DFT-HSE06 run on MoNiAu2(110) surface in #99, film thickness 5.8 Å finished: density of electronic states g(E) within roughly 0.2 eV on either side of the Fermi level = 0.640 states/eV per atom
DFT-HSE06 run on TaCo8(110) surface in #139, film thickness 10.6 Å finished: density of electronic states g(E) within roughly 0.2 eV on either side of the Fermi level = 0.353 states/eV per atom, spin polarization ratio near the Fermi energy = -5.22 %, maximum local spin moment = 1.897 μB
vdW-DF3-opt2 run on CV2 in #164, Sn substitutional on vanadium, with 16.7% tin (remark: doubtful: the average over energy may be far from the value at the Fermi level itself, and can even change the other way) finished: density of electronic states g(E) within roughly 0.4 eV on either side of the Fermi level = 0.586 states/eV per atom
DFT-HSE06 run on L12 AgCu3(111) surface in #221, film thickness 6.4 Å (remark: doubtful) finished: workfunction = 4.51 eV
PBEsol+D3(BJ) run on In4GaAs3Sb2(010) surface in #8, film thickness 4.4 Å (remark: doubtful: it includes the strain energy of another functional's geometry) finished: surface formation energy = 0.66 J m-2
DFT-r2SCAN run on RuPt3, thin (110)-oriented layer, ≈10-Å-thick layer, film plane {100} in the underlying cubic frame, outermost Pt exchanged for Pd finished: density of electronic states g(E) within roughly 0.2 eV on either side of the Fermi level = 1.089 states/eV per atom, spin polarization ratio near the Fermi energy = 9.09 %, maximum local spin moment = 1.602 μB
DFT (LDA) run on Hg3Se2Te(010) surface in #9, film thickness 6.7 Å (remark: doubtful: it includes the strain energy of another functional's geometry) finished: surface formation energy = 0.29 J m-2
DFT-PBEsol run on Ag2Al3 in #12 finished: density of electronic states g(E) within roughly 0.4 eV on either side of the Fermi level = 0.333 states/eV per atom
r2SCAN+rVV10 run on Hf6HgBi2 in #189 finished: E_f = -0.16 eV per atom
HISS+SOC run on Ga2SnTe(110) surface in #122, film thickness 6.5 Å finished: IP = 4.86 eV
DFT (LDA) run on VCo2Ga3 in P4/mmm finished: density of electronic states g(E) within roughly 0.2 eV on either side of the Fermi level = 0.636 states/eV per atom
DFT-PBEsol run on U2Ir2In(100) surface in #127, film thickness 11.4 Å finished: workfunction = 3.23 eV
SevenNet-l3i5 (machine-learned potential) run on Cs3AgAuI in #15 finished: atomic volume = 56.0 Å³/atom
DFT-r2SCAN run on Ru2CoNi2Al5 in #99, neutral Ni monovacancy (14-fold site), 40-atom simulation cell finished: mean outward NN displacement Δr around the defect = -0.010 Å, largest host-atom relaxation distance = 0.046 Å
DFT-HSE06 run on NaLiZnO2(100) surface in #12, film thickness 10.5 Å finished: surface formation energy = 0.48 J m-2
SevenNet-0 (machine-learned potential) run on Mg6Pt2Ag(10-11) surface in #164, film thickness 10.8 Å finished: surface formation energy = 0.64 J m-2